OH-terminated amorphous HfO2 (6.7 OH nm⁻²), reaction O-H* + Hf(MeCp)2Me(OMe) → O-Hf(MeCp)2(OMe)* + CH4 (Hf(MeCp)2Me(OMe) = methoxo(methyl)bis(methylcyclopentadienyl)hafnium) at a full inhibitor layer of butanethiol (bound by BuSH + OH* → C4H9S* + H2O; 3.3 per nm²), 1.19 nm² cell, gas at 10 Pa / transition-state theory on HSE06-D3(BJ)//r2SCAN+rVV10 (remark: not checked against measurements; a surface atom is drawn up, over an unknown barrier; an unconfirmed saddle; one patch of a glass that a learned potential made; with estimated vibrations) / common logarithm of the forward reaction rate coefficient (per second, from the adsorbed state) at 250 °C: -15.1
bare TiN(100), reaction Mo(cht)(CO)3 → C10H7MoO3* + H* (by C-H scission, on the surface's metal atoms; Mo(cht)(CO)3 = tricarbonyl(cycloheptatriene)molybdenum) at a full inhibitor layer of butanethiol (bound by BuSH → C4H9S* + ½ H2; 5.6 per nm²), 1.78 nm² cell, gas at 10 Pa / transition-state theory on rev-vdW-DF2//r2SCAN+rVV10 (remark: not checked against measurements; from a constrained structure, not a true saddle; its electronic state is in doubt; other bonds change too; the inhibitors move aside, over an unknown barrier; the reference layer relaxed to a lower form; with estimated vibrations) / common logarithm of the forward reaction rate coefficient (per second, from the adsorbed state) at 250 °C: -57.7
bare W(110), reaction WCl5 → WCl4* + Cl* at a full inhibitor layer of acetylacetone (enol) (bound by Hacac → C5H7O2* + ½ H2; 2.7 per nm²), 1.48 nm² cell, gas at 10 Pa / transition-state theory on rev-vdW-DF2//r2SCAN+rVV10 (remark: not checked against measurements; from a constrained structure, not a true saddle; the adsorbed precursor is ionized, so this holds only at about one per cell; the top may be a constrained point on the way into the layer; with estimated vibrations) / common logarithm of the forward reaction rate coefficient (per second, from the adsorbed state) at 400 °C: 2.9
bare Pt(111) slab, reaction HfCp2Me2 → Hf(C5H5)Me2* + C5H5* (HfCp2Me2 = bis(cyclopentadienyl)dimethylhafnium), 1.07 nm² cell, gas at 10 Pa / transition-state theory on optB88-vdW//r2SCAN+rVV10 (remark: r2SCAN+rVV10 missed its lab check on sticking probabilities; a higher saddle may lie on the way; a lower, reacted state exists; its electronic state is in doubt) / common logarithm of the forward reaction rate coefficient (per second, from the adsorbed state) at 250 °C: 11.7
methylated amorphous SiO2 (a model of SiOCH), with 2.8 Si-CH3 and 1.4 OH per nm², carrying the product of O-H* + Ru(PhEt)(Et-chd) → O-Ru(PhEt)(Et-chd·H)*, reaction Ru(PhEt)(Et-chd·H)* + H2 → RuH(PhEt)(Et-chd·H)* + H* (with that H on an atom that held the fragment), 1.45 nm² cell, gas at 10 Pa / transition-state theory on HSE06-D3(BJ)//r2SCAN+rVV10 (remark: not checked against measurements; a lower path may exist; one patch of a glass that a learned potential made; the slab may have a lower form) / common logarithm of the forward reaction rate coefficient (per second, from the adsorbed state) at 250 °C: -1.5
bare Cu(111) slab, reaction SiMe2(C2H4CF3)(NMe2) → SiMe2(C2H4CF3)* + NMe2* (SiMe2(C2H4CF3)(NMe2) = (dimethylamino)dimethyl(3,3,3-trifluoropropyl)silane), 0.88 nm² cell, gas at 10 Pa / transition-state theory on rev-vdW-DF2//r2SCAN+rVV10 (remark: this method missed its lab check on sticking probabilities; crowded by its periodic images; with estimated vibrations) / common logarithm of the forward reaction rate coefficient (per second, from the adsorbed state) at 250 °C: -3.3
model native oxide of Cu: Cu2O(100), bridging OH coverage 5.6 per nm², reaction Ru(acac)2(CO)2 → Ru(acac)2(CO)* + CO (Ru(acac)2(CO)2 = bis(acetylacetonato)dicarbonylruthenium), 1.43 nm² cell, gas at 10 Pa / transition-state theory on rev-vdW-DF2//r2SCAN+rVV10 (remark: this method missed its lab check on sticking probabilities; with estimated vibrations) / common logarithm of the forward reaction rate coefficient (per second, from the adsorbed state) at 250 °C: -4.0
OH-terminated amorphous Al2O3 (7.2 OH nm⁻²), reaction Mo(CO)6 → Mo(CO)5* + CO at a full inhibitor layer of acetylacetone (enol) (bound by Hacac + OH* → C5H7O2* + H2O; 3.6 per nm²), 1.11 nm² cell, gas at 10 Pa / transition-state theory on rev-vdW-DF2//r2SCAN+rVV10 (remark: not checked against measurements; a surface atom is drawn up, over an unknown barrier; an unconfirmed saddle; one patch of a glass that a learned potential made; the slab has a lower form; with estimated vibrations) / common logarithm of the forward reaction rate coefficient (per second, from the adsorbed state) at 250 °C: -5.8
hydroxylated monoclinic ZrO2(-111) with 4.5 bridging OH nm⁻², reaction O-H* + Hf(MeCp)2Me2 → O-Hf(MeCp)Me2* + MeCpH (Hf(MeCp)2Me2 = dimethylbis(methylcyclopentadienyl)hafnium), 1.33 nm² cell, gas at 10 Pa / transition-state theory on HSE06-D3(BJ)//r2SCAN+rVV10 (remark: r2SCAN+rVV10 missed its lab check on sticking probabilities; a lower path may exist; with estimated vibrations) / common logarithm of the forward reaction rate coefficient (per second, from the adsorbed state) at 250 °C: 1.9
amorphous Si3N4 with 4.3 NH2 and 4.3 NH per nm², reaction [C6H4N3]* + Ru(tmm)(CO)3 → [C6H4N3]Ru(tmm)(CO)2* + CO (Ru(tmm)(CO)3 = tricarbonyl(trimethylenemethane)ruthenium) at a full inhibitor layer of benzotriazole (bound by benzotriazole + NH2* → C6H4N3* + NH3; 3.4 per nm²), less one molecule per cell,, 1.16 nm² cell, gas at 10 Pa / transition-state theory on optB88-vdW//r2SCAN+rVV10 (remark: not checked against measurements; from a constrained structure, not a true saddle; its edge-sharing tetrahedra may be unusually reactive; one patch of a glass that a learned potential made; the slab has a lower form; with estimated vibrations) / common logarithm of the forward reaction rate coefficient (per second, from the adsorbed state) at 250 °C: -4.3
bare Ru(0001) slab, reaction HfCp(NMe2)3 → Hf(C5H5)(NMe2)2* + NMe2* (HfCp(NMe2)3 = (cyclopentadienyl)tris(dimethylamido)hafnium) at a full inhibitor layer of butanoic acid (bound by nPrCOOH → C4H7O2* + ½ H2; 6.3 per nm²), less one molecule per cell,, 1.57 nm² cell, gas at 10 Pa / transition-state theory on rev-vdW-DF2//r2SCAN+rVV10 (remark: not checked against measurements; from a constrained structure, not a true saddle; with estimated vibrations) / common logarithm of the forward reaction rate coefficient (per second, from the adsorbed state) at 250 °C: -50.2
OH-terminated amorphous TiO2 (4.1 OH nm⁻²), reaction MoCl5 → MoCl4* + Cl* at a full inhibitor layer of butylphosphonic acid (bound by BuPO3H2 + OH* → PC4H10O3* + H2O; 3.4 per nm²), 1.46 nm² cell, gas at 10 Pa / transition-state theory on HSE06-D3(BJ)//r2SCAN+rVV10 (remark: not checked against measurements; a higher saddle may lie on the way; an unconfirmed saddle; one patch of a glass that a learned potential made; with estimated vibrations) / common logarithm of the forward reaction rate coefficient (per second, from the adsorbed state) at 400 °C: 0.9
bare Co(0001), reaction BuPO3H2 → C4H10O3P* + H* (by C-H scission; BuPO3H2 = butylphosphonic acid), 1.47 nm² cell, gas at 10 Pa / transition-state theory on rev-vdW-DF2//r2SCAN+rVV10 (remark: this method missed its lab check on sticking probabilities; with estimated vibrations) / common logarithm of the forward reaction rate coefficient (per second, from the adsorbed state) at 250 °C: 5.8
bare Mo(110) slab, reaction [C4H9S]* + GaMe3 → Me* + [C4H9S]GaMe2 (GaMe3 = trimethylgallium) at a full inhibitor layer of butanethiol (bound by BuSH → C4H9S* + ½ H2; 5.9 per nm²), 1.54 nm² cell, gas at 10 Pa / transition-state theory on rev-vdW-DF2//r2SCAN+rVV10 (remark: not checked against measurements; a higher saddle may lie on the way; from a constrained structure, not a true saddle; with estimated vibrations) / common logarithm of the forward reaction rate coefficient (per second, from the adsorbed state) at 250 °C: -14.1
Si(100)-(2×1), with one H on each dimer atom, reaction HfCp2Me2 → Hf(C5H5)2Me* + Me* (opening one of the surface's Si-Si bonds; HfCp2Me2 = bis(cyclopentadienyl)dimethylhafnium), 1.18 nm² cell, gas at 10 Pa / transition-state theory on rev-vdW-DF2//r2SCAN+rVV10 (remark: this method missed its lab check on sticking probabilities; a lower path may exist; with estimated vibrations) / common logarithm of the forward reaction rate coefficient (per second, from the adsorbed state) at 250 °C: -8.4
NiSi(010) without adsorbates, in the Pnma convention that takes b as the shortest axis, reaction HfCl4 → HfCl3* + Cl* at a full inhibitor layer of butanethiol (bound by BuSH → C4H9S* + H*; 4.4 per nm²), 1.13 nm² cell, gas at 10 Pa / transition-state theory on optB88-vdW//r2SCAN+rVV10 (remark: not checked against measurements; from a constrained structure, not a true saddle; the slab has a lower form; with estimated vibrations) / common logarithm of the forward reaction rate coefficient (per second, from the adsorbed state) at 250 °C: 1.8